{"compound": "Ga2AlAs3", "space_group": "P1", "system": "Zn substituting for Ga (site 4 of 4), 1 in 8", "method": "DFT (PBE)", "lattice constant a [Å]": 4.053, "lattice constant b [Å]": 7.043, "lattice constant c [Å]": 10.79, "mean distance from the doped site to its 4 nearest neighbours [Å]": 2.468, "change in volume per atom [%]": -0.309}